We ran PBEsol on CaBe2Ge2-type SrPt2As2 (under uniaxial strain of +1.5% in the [100] direction) (remark: doubtful: the k-mesh, or the interpolation on it, may be too coarse) and found that its density of states within about 0.2 eV of the Fermi level is 0.605 states/eV per atom. When hexagonal Si2GeSn (space group No. 187) (under biaxial strain of +2.4% in the (0001) plane, other dimensions fixed) is calculated with PBEsol, the density of states within about 0.2 eV of the Fermi level is 0.134 states/eV per atom, the energy relative to the unstrained cell is 13.60 meV/atom and the mean in-plane stress, positive in tension is 3.660 GPa. We ran PBE+D3(BJ) on hexagonal molybdenum niobium selenide (MoNbSe4) (space group No. 187) ((0001) in-plane biaxial strain of -1.6%) and found that its density of states within about 0.2 eV of the Fermi level is 0.466 states/eV per atom, its energy relative to the unstrained cell is 7.226 meV/atom and its mean in-plane stress, positive in tension is -3.450 GPa. When orthorhombic TaNb3As2P2 (space group No. 25) ((001) in-plane biaxial strain of -3.6%) is calculated with r2SCAN (remark: doubtful), the density of states within about 0.2 eV of the Fermi level is 0.132 states/eV per atom. We ran PBE on Sn2PbSi (space group Pmm2) (+1.5% biaxial strain in the (001) plane, other dimensions held) (remark: doubtful) and found that its density of states within about 0.2 eV of the Fermi level is 0.151 states/eV per atom. We ran PBE+U on orthorhombic indium copper oxide (InCuO) (space group No. 67) (remark: doubtful) and found that its density of states within about 0.2 eV of the Fermi level is 0.053 states/eV per atom. When rock-salt TiC (space group Fm-3m) is calculated with LDA, the density of states within about 0.2 eV of the Fermi level is 0.155 states/eV per atom and the mean Fermi velocity is 5.525 10⁵ m/s. When tetragonal intermetallic Hf2Cd (space group No. 139) (at the lattice parameters of Ti2Cd) is calculated with PBE, the density of states within about 0.2 eV of the Fermi level is 0.622 states/eV per atom, the mean Fermi velocity is 4.161 10⁵ m/s, the Drude plasma energy (mean over directions) is 4.844 eV, the Drude plasma energy (in the basal plane) is 5.051 eV, the Drude plasma energy (along c) is 4.401 eV and the resistivity times mean free path, ρλ (mean over directions) is 11.81 10⁻¹⁶ Ω m². We ran PBE on monoclinic Nb2NPO (space group No. 10) (at the lattice parameters of V2NPO) and found that its density of states within about 0.2 eV of the Fermi level is 0.457 states/eV per atom. When orthorhombic intermetallic Fe2MnNi5 (space group No. 47) is calculated with PBE, the density of states within about 0.2 eV of the Fermi level is 0.886 states/eV per atom, the spin polarisation near the Fermi level is -54.97 % and the largest spin moment on one atom is 3.158 μB. When trigonal intermetallic Cu2Al3 (space group No. 164) (at the lattice parameters of Pd2Al3) is calculated with PBEsol, the density of states within about 0.2 eV of the Fermi level is 0.325 states/eV per atom. When cubic intermetallic Ce3Ga (space group No. 221) (pressure: 0.5 GPa) is calculated with PBE+SOC, the density of states within about 0.2 eV of the Fermi level is 2.839 states/eV per atom and the mean Fermi velocity is 1.416 10⁵ m/s.